{"formula": "orthorhombic Ag2Ni2Mo3O12", "sg": "P2_12_12_1", "xc": "r2SCAN+U", "ρ [g/cm3]": 5.22, "E_hull (compound itself excluded from the hull) [meV/atom]": -2}
{"formula": "Co2Pt", "sg": "C2/m", "xc": "r2SCAN", "ρ [g/cm3]": 13.79, "E_hull (compound itself excluded from the hull) [meV/atom]": 89, "E_coh [eV per atom]": 5.08, "N(EF) [per eV per atom]": 0.61}
{"formula": "YReB4", "sg": "Pbam", "xc": "r2SCAN", "ρ [g/cm3]": 8.51, "E_hull (compound itself excluded from the hull) [meV/atom]": -17, "E_coh [eV per atom]": 6.71, "N(EF) [per eV per atom]": 0.26}
{"formula": "Hf2GaSnB2", "sg": "Imm2", "xc": "r2SCAN", "ρ [g/cm3]": 10.07, "E_hull (compound itself excluded from the hull) [meV/atom]": 71, "E_coh [eV per atom]": 5.87, "N(EF) [per eV per atom]": 0.22}
{"formula": "trigonal Ca8Ga2As2Se7", "sg": "P-3m1", "xc": "r2SCAN+rVV10", "ρ [g/cm3]": 4.08, "E_hull (compound itself excluded from the hull) [meV/atom]": 9, "E_coh [eV per atom]": 4.49}
{"formula": "Hf4NbC4N", "sg": "C2/m", "xc": "r2SCAN", "ρ [g/cm3]": 11.98, "E_hull (compound itself excluded from the hull) [meV/atom]": 1, "E_coh [eV per atom]": 7.92, "N(EF) [per eV per atom]": 0.23}
{"formula": "BaLaPd2", "sg": "Amm2", "xc": "r2SCAN", "ρ [g/cm3]": 7.14, "E_hull (compound itself excluded from the hull) [meV/atom]": 61, "E_coh [eV per atom]": 4.20, "N(EF) [per eV per atom]": 0.65}
{"formula": "triclinic Co4(HPO2Cl)(H2PO2)3Cl4·4H2O", "sg": "P1", "xc": "r2SCAN+U+rVV10", "ρ [g/cm3]": 2.47, "E_hull (compound itself excluded from the hull) [meV/atom]": 39}